DFT-PBEsol run on indium gallium aluminum arsenide InGaAlAs3 in Cc (remark: doubtful) finished: static dielectric constant = 15
r2SCAN+D3(BJ)-ATM run on francium yttrium selenide FrYSe2 in R-3m finished: static dielectric constant = 12
DFT-PBEsol run on Cs6OTe2 in Fm-3m finished: static dielectric constant = 12
DFT-r2SCAN run on BaCa2PSb in P4mm finished: static dielectric constant = 13
DFT-PBEsol run on lithium rhodium sulfide LiRhS2 in P-3m1 (remark: doubtful) finished: static dielectric constant = 19
DFT-r2SCAN run on KCN in Pmmn, +2.25% shear strain between [001] and [100] finished: static dielectric constant = 4; vs expt.: unstrained KCN (cubic, Fm-3m): static permittivity = 6.2 (at 2 MHz)
r2SCAN+D3(BJ) run on SnZrCl6 in R-3 finished: static dielectric constant = 49
DFT-PBEsol run on Ba3Sc2Cu2O5S2 in I4/mmm, -1.5% axial strain in the [001] direction finished: static dielectric constant = 24
DFT-r2SCAN run on CsKBrI in R3m, +2% uniaxial strain along [0001] finished: static dielectric constant = 5
DFT-r2SCAN run on zirconium molybdate in Pmn2_1, +1.6% biaxial strain parallel to (001) finished: static dielectric constant = 12
DFT-PBEsol run on CdB2GeO6 in R-3 finished: static dielectric constant = 10
DFT-PBEsol run on KLi2F3 in I4/mmm finished: static dielectric constant = 9
DFT-r2SCAN run on cesium rubidium rhodium fluoride Cs2RbRhF6 in R-3, [11-20], [0001] shear strain component = +0.75% (remark: doubtful: this method may have relaxed the cell to another structure than the given one) finished: static dielectric constant = 7
DFT-r2SCAN run on Na2PbGeTe4 in I-42m (remark: doubtful) finished: static dielectric constant = 23
DFT-PBEsol run on Ga2Al2B3As7 in I-4m2 (remark: doubtful) finished: static dielectric constant = 13
r2SCAN+D3(BJ) run on K2Li2SeTe in P4mm finished: static dielectric constant = 8